Computed values

Formula  Symmetry  Case  Method  Remark  Result
CdHgTe2  P3m1  Sb substituting for Hg, 1 in 9  optB86b-vdW  doubtful: it includes the strain energy of another functional's geometry  substitution energy 1.3 eV
Mg2Al3GaO8  Cm  neutral aluminum vacancy (4-fold site), supercell of 56 atoms  PBEsol  -  total spin moment per cell 3 μ_B; largest atomic spin magnetic moment 0.405 μ_B
Zr2Ta2MoC5  C2/m  neutral carbon self-interstitial, supercell of 30 atoms  optB88-vdW  -  electronic DOS in a window of about ±0.4 eV centered on the Fermi energy 0.325 states/eV per atom
Sc4InAlN6  Pm  -  r2SCAN  -  a-axis length 5.458 Å; cell length b 3.170 Å; cell length c 7.752 Å
Rh2Zn  I4/mmm  aluminum atom occupying a zinc lattice site, 1-in-9 replacement  N12  -  electronic DOS in a window of about ±0.4 eV centered on the Fermi energy 1.182 states/eV per atom
RhCo8S8  I4/mmm  N substituting for S (5-fold site), 1 in 16  PBEsol  -  electronic DOS in a window of about ±0.4 eV centered on the Fermi energy 0.486 states/eV per atom
ScTiN  Pnma  neutral titanium vacancy, vs. pure elements, 24 atoms/cell  r²SCAN+rVV10  -  formation enthalpy 3.0 eV
TiW8  I4/mmm  -  PET-OMAD-S (machine-learned potential)  -  ΔE_f 0.0 eV per atom
Mg2Ni4C  I41/amd  -  BEEF-vdW  doubtful: it includes the strain energy of another functional's geometry  ΔE_f -0.1 eV per atom
Ag2CuAl4  Cm  -  HSE06  -  average volume per atom 16 A^3/atom
TiSnSe2Te2  P2/m  neutral selenium vacancy, vs. pure elements, 24 atoms/cell  HSE06+D3(BJ)  doubtful: it includes the strain energy of another functional's geometry  formation enthalpy 1.3 eV
alpha′-digallium trisulfide  Cc  selenium atom occupying a gallium lattice site (site 2 of 2), 8.33% Se doping  r2SCAN  -  total spin moment per cell 0.998 μ_B; largest atomic spin magnetic moment 0.296 μ_B
Ga2S2Te  I4_1md  molybdenum atom occupying a gallium lattice site, 1-in-16 replacement  DD-RSH-CAM  doubtful: the run may have ended in a false, metastable or unconverged electronic or spin state  computed largest eigenvalue gap in the neighborhood of the Fermi level 1.776 eV; computed energy of the lowest unoccupied state relative to the highest occupied state 1.776 eV; total spin moment per cell 1 μ_B; largest atomic spin magnetic moment 0.876 μ_B
LiBaBi  P6_3/mmc  neutral hydrogen in an interstitial position, supercell of 24 atoms  HSE06  -  computed largest eigenvalue gap in the neighborhood of the Fermi level 1.055 eV; computed energy of the lowest unoccupied state relative to the highest occupied state 0.000 eV
Rb2SnBr2Cl4  I4/mmm  -  OFR2  -  effective mass of electrons 0.42 m0
TiVGe  Pnma  (001)-oriented surface, 4.0 Å slab  r2SCAN  -  WF 4.3 eV
Au3Ag7Ga  P3  -  r2SCAN  -  a-axis length 5.746 Å; cell length c 6.974 Å
TaTi5Fe2  P-4m2  -  PBEsol  -  ΔE_f -0.1 eV per atom
orthorhombic Ba2SiO4  Pnma  Ga substituting for Si, 1 in 4  AM05  doubtful: it includes the strain energy of another functional's geometry  substitution energy 5.9 eV
La3Rh2In3  P31m  mercury atom occupying an indium lattice site, 1-in-9 replacement  HSE06  doubtful: it includes the strain energy of another functional's geometry  substitution energy 0.0 eV
MgVN2  R-3m  (10-10)-oriented surface, 6.7 Å slab  r2SCAN  -  surface energy σ 2.5 J m-2
CdHg2ZnTe4  P-42m  neutral mercury-on-cadmium antisite, vs. pure elements, 32 atoms/cell  PBEsol  -  formation enthalpy 0.5 eV
Mg2CeSi2  P4/mmm  -  r2SCAN  -  electronic DOS in a window of about ±0.4 eV centered on the Fermi energy 0.821 states/eV per atom; spin polarization near the Fermi level 55.91 %; largest atomic spin magnetic moment 0.861 μ_B
SrPd2Zn  C2/m  neutral Zn vacancy (site 2 of 2), 36-atom cell, from the pure elements  r²SCAN+SOC  doubtful: it includes the strain energy of another functional's geometry  formation enthalpy 1.5 eV